Simulation summary

1. N_O substitutional defect in the TiN(001)/m-HfO2(010)/TiN(001) heterostructure with 7.5 O/nm² in excess, N = 9.4×10¹³ cm⁻², m-HfO2 site coordinated to 3 Hf, 7.4 Å from the electrode's outermost plane at interface 1: LAK (remark: one site in one model) q at EF of the electrode -1 e, electrons donated by the defect to the electrode (Bader) -0.34, Q_Bader(N) -1.72 e